Crystal  Space group  System  Functional  Remark  Theoretical energy band gap [eV]
SnW₂Se₈  P-3m1  -  HSE06+D3(BJ)  -  0.00
ScPdCu3Ni  R3m  +1% biaxial strain in the (0001) plane  LDA  -  0.00
C₆H₆AlIO₂  P-1  at 1 gigapascals  r2SCANh  -  3.83
ordered Hg₀.₄Cd₀.₆Se₀.₈Te₀.₂  Imm2  under biaxial strain of +2% in the (100) plane  r²SCAN  doubtful: the gap is so narrow that the bands may be crossed or inverted  0.04